bare TiN(100), C atom (in C10H24N3W; bonded to 3 H and C; one of 6 alike) of the adsorbed product of the step W(NtBu)2(NMe2)2 → W(NtBu)2(NMe2)* + NMe2*, coverage 0.86 per nm² by PBEsol ΔSCF on r2SCAN+rVV10 geometries (remark: not checked against measurements; the product may have lower forms; the hole is probably overscreened in this small cell) -> core-level C 1s binding-energy shift (relative to C bonded to 3 H and C in gaseous W(NtBu)2(NMe2)2, after adding the adsorbate-free surface's work function) -1.57 eV
nitrogen-containing SiO₂ on the ±(0001) surfaces of 4H-SiC, C atom (bonded to 4 Si at 1.86 to 2.00 Å; 2.8 Å from the defect's centre; 1.3 Å into the 4H-SiC from the interface at the Si face (0001) of 4H-SiC) at interstitial H (charge -1; 1.5 Å into the amorphous SiO2 from the interface at the Si face (0001) of 4H-SiC) in a stack by r2SCAN ΔSCF on HSE06 geometries (remark: atoms' shifts narrowly missed their lab check; one small model of the interface; includes a wider rearrangement of the stack; atoms move off their sites) -> C 1s CLS vs. the same atom with the defect absent 0.49 eV
α-cristobalite SiO₂(101) surface with 2.4 OSi(CH3)3 and 2.4 OH groups per nm², C atom (in a molecule with no bond to the surface; bonded to 2 H and 2 C) of intact adsorbed Si(nPr)(OMe)3, surface coverage 0.61 nm⁻² by HSE06 ΔSCF on r2SCAN+rVV10 geometries (remark: not checked against measurements; one of several forms of this termination) -> core-level C 1s binding-energy shift (relative to C bonded to 2 H and 2 C in gaseous Si(nPr)(OMe)3) -0.35 eV
Mo(110)-(2×1) with 0.5 ML of O in threefold hollow sites, C atom (in C13H17HfO; bonded to 3 H and C; 3.0 Å above the adsorbate-free surface's top heavy atom) of reacted Hf(MeCp)2Me(OMe) (split into C13H17HfO (on Mo and O) and CH3 (on Mo)), surface coverage 0.55 nm⁻² by RPBE ΔSCF on r2SCAN+rVV10 geometries (remark: not checked against measurements; other products may be lower) -> core-level C 1s binding-energy shift (relative to C bonded to 3 H and C in gaseous Hf(MeCp)2Me(OMe), after adding the adsorbate-free surface's work function) -0.37 eV
clean Ir(111), C atom (bonded to 3 H and O; one of 4 alike) of intact adsorbed Ti(OMe)4, surface coverage 0.98 nm⁻² by PBEsol ΔSCF on r2SCAN+rVV10 geometries (remark: not checked against measurements) -> core-level C 1s binding-energy shift (relative to C bonded to 3 H and O in gaseous Ti(OMe)4, after adding the adsorbate-free surface's work function) -0.38 eV
hydroxylated anatase TiO₂(001) at a terminal OH coverage of 4.7 nm⁻², C atom (in C12H30N3Ti; bonded to 3 H and C; one of 6 alike) of the adsorbed product of the step O-H* + Ti(NEt2)4 → O-Ti(NEt2)3* + HNEt2, surface coverage 0.78 nm⁻² by HSE06 ΔSCF on r2SCAN+rVV10 geometries (remark: not checked against measurements; the real surface's full reconstruction is left out; the product may have lower forms) -> core-level C 1s binding-energy shift (relative to C bonded to 3 H and C in gaseous Ti(NEt2)4) -0.18 eV
cubic diamond (C), complex formed by a S substitutional and a S substitutional (S_{C}–S_{C}), charge -2, atom: C with 2 C at 1.44 to 1.47 Å and 2 S at 1.67 to 1.94 Å, 1.5 Å from the defect by r2SCAN ΔSCF (remark: such values missed their lab check; one k-point can split like atoms by about 0.3 eV) -> C 1s core-level shift (CLS) referenced to the ideal bulk crystal -4.45 eV, initial-state contribution to the C 1s core-level shift relative to the perfect crystal -3.94 eV, final-state contribution to the C 1s core-level shift relative to the perfect crystal -0.51 eV
clean amorphous Al₂O₃ surface, C atom (in CH3O; bonded to 3 H and O) of reacted MeOH (split into CH3O (on Al) and H (on O)), surface coverage 0.90 nm⁻² by PBEsol ΔSCF on r2SCAN+rVV10 geometries (remark: not checked against measurements; one small patch, and a learned potential made the glass; other products may be lower) -> shift in carbon 1s binding energy from that of C bonded to 3 H and O in methanol vapor -0.78 eV
fluorinated ZnO(101̄0) (wurtzite) with F at 11.9 per nm², C atom (bonded to 3 H and C; one of 2 alike) of intact adsorbed acetylacetone (enol), surface coverage 0.75 nm⁻² by PBEsol ΔSCF on r2SCAN+rVV10 geometries (remark: not checked against measurements; the surface is metastable, as it has a lower form; at best metastable, as a reacted form is lower; a bond of the surface opens) -> core-level C 1s binding-energy shift relative to C bonded to 3 H and C in gaseous Hacac, a mean over 2 such atoms 0.29 eV
clean Cu(111), C atom (bonded to 3 F and I) of intact adsorbed CF3I, surface coverage 1.14 nm⁻² by RPBE ΔSCF on r2SCAN+rVV10 geometries (remark: not checked against measurements) -> vacuum-referenced C 1s BE shift (adsorbate-free substrate's work function added) from the gas-phase CF₃I value for C with bonds to 3 F and I -4.59 eV
Si₃N₄ (amorphous, 4.3 NH₂ + 4.3 NH per nm²), C atom (bonded to 2 H and 2 C; one of 2 alike) of intact adsorbed BuNH2, surface coverage 0.86 nm⁻² by PBEsol ΔSCF on r2SCAN+rVV10 geometries (remark: not checked against measurements; one small patch, and a learned potential made the glass; the surface is metastable, as it has a lower form; a bond of the surface opens) -> core-level C 1s binding-energy shift (relative to C bonded to 2 H and 2 C in gaseous BuNH2, a mean over 2 such atoms) -0.50 eV
bare (100)-oriented silicon surface with asymmetric dimers in a primitive (2×2) pattern, C atom (bonded to 2 C and O) of intact adsorbed phenol, surface coverage 0.85 nm⁻² by PBEsol ΔSCF on r2SCAN+rVV10 geometries (remark: not checked against measurements; less sure, as electrons probably drifted into a level that the hole pulls down) -> core-level C 1s binding-energy shift (relative to C bonded to O and 2 C in gaseous phenol) -1.32 eV